DFT results

formula & space group & system & theory & remark & result \\
\hline
Hf2RuCu & Fm-3m & -1.6% uniaxial strain along [110] & PBEsol & without LO-TO splitting & ω_max(Γ) 168 cm^-1 \\
Zr4InO2S & P-6m2 & - & LDA & - & heat of formation -1.95 eV atom⁻¹ \\
Hg3Se2S & Cm & - & r2SCAN & - & volume 28.4 Å^3/atom \\
W6AlGe & Pm-3 & - & r2SCAN & - & DOS within ~0.2 eV of EF 0.417 states/eV per atom \\
ZnBeSe2 & I-42d & - & r2SCAN & - & calculated density 4.880 g/cm^3; average nearest-neighbor distance 2.296 angstrom; unit-cell parameter a 5.434 angstrom; cell length c 10.71 angstrom; average bond length from Zn to its 4 closest atoms 2.444 angstrom \\
SnSeTe & P6_3mc & lattice parameters set to TiSeTe values & r²SCAN+rVV10 & - & lowest zone-center optical phonon frequency (negative if imaginary) 19.12 cm^-1 \\
NaLiTeO4 & I-4 & - & r2SCAN & without LO-TO splitting & ω_max(Γ) 796 cm^-1 \\
Ca3AlGa2Si2NbO14 & C2 & [100] axis strained uniaxially by +0.5% & PBEsol & - & lowest zone-center optical phonon frequency (negative if imaginary) 54.18 cm^-1; average electronic part of the relative permittivity 3.564; orientationally averaged refractive index in the long-wavelength limit 1.888 \\
erbium dialuminide & P6/mmm & - & PBEsol & doubtful: the run may have ended in a false, metastable or unconverged electronic or spin state & DOS within ~0.2 eV of EF 3.233 states/eV per atom; mean Fermi velocity ⟨vF⟩ 0.835 10⁵ m/s; spin polarization P close to the Fermi level -84.75 % \\
ordered CdS0.75Te0.25 & P-4m2 & - & PET-OMat-S (machine-learned potential) & - & lowest zone-center optical phonon frequency (negative if imaginary) 31.97 cm^-1; lattice thermal conductivity (κxx + κyy + κzz)/3 at 300 K 4.452 W m⁻¹ K⁻¹; lattice thermal conductivity perpendicular to the c axis at 300 K 4.942 W m⁻¹ K⁻¹; κL along the c axis at 300 K 3.471 W m⁻¹ K⁻¹; direction-averaged lattice contribution to the thermal conductivity at 300 K with every element isotopically pure 4.554 W m⁻¹ K⁻¹ \\
Al2InB2As5 & Cm & - & PBEsol & - & compression modulus 85 GPa \\
Ag2HfWO6 & R-3 & - & r2SCAN & - & electron effective mass m* 0.52 m0 \\
CdSnSeO6 & P312 & - & LDA+U & - & elastic constant C13 78.32 GPa; elastic constant C33 154.8 GPa; elastic constant C44 37.12 GPa; Poisson's ratio (Hill) 0.330; longitudinal wave velocity of the polycrystalline aggregate 5.747 km s⁻¹; polycrystalline transverse sound velocity 2.897 km s⁻¹ \\
tellurium disulfide & R-3m & - & HSE06+D3 & - & volume 25.3 Å^3/atom \\
InBPAs & P3m1 & - & r2SCAN & - & heat of formation 0.06 eV atom⁻¹ \\
TiSiTa2C4 & P2/m & - & r²SCAN+D3(BJ)+SOC & - & DOS within ~0.2 eV of EF 0.304 states/eV per atom \\
RhPt5 & C2/m & - & r2SCAN & - & lowest zone-center optical phonon frequency (negative if imaginary) 83.34 cm^-1 \\
La3Y3Bi3Te2Se & Cm & - & rVV10 & doubtful: it includes the strain energy of another functional's geometry & heat of formation -1.25 eV atom⁻¹ \\
Al5As2Bi3 & R3m & - & r2SCAN & doubtful: the gap is so narrow that the bands may be crossed or inverted & calculated Eg^dir 0.069 eV \\
Ga3AlP2As2 & Cmm2 & - & r2SCAN & - & polycrystalline transverse sound velocity 3.472 km s⁻¹; θD from elastic constants 411.9 K \\
K2TiTeO6 & Fm-3m & - & PBEsol & - & Poisson's ratio (Hill) 0.214; longitudinal wave velocity of the polycrystalline aggregate 8.146 km s⁻¹; polycrystalline transverse sound velocity 4.915 km s⁻¹; θD from elastic constants 707.6 K \\
Ti4ZnCoN2 & Amm2 & -1.2% biaxial strain in the (010) plane & PBEsol & - & DOS within ~0.2 eV of EF 0.586 states/eV per atom; energy difference ΔE with respect to the unstrained lattice 4.674 meV atom⁻¹; average in-plane stress (tensile positive) -5.375 GPa \\
TiAuZn & P4mm & - & PBEsol & - & heat of formation -0.30 eV atom⁻¹ \\
V2GaC & R-3m & - & PBEsol & - & lowest zone-center optical phonon frequency (negative if imaginary) 131.2 cm^-1; phonon-limited basal-plane resistivity at 300 K 19.91 μΩ cm; ρc (phonon-limited, 300 K) 20.18 μΩ cm; EPC constant λ 0.325; average distance an electron travels between collisions at 300 K 6.477 nm \\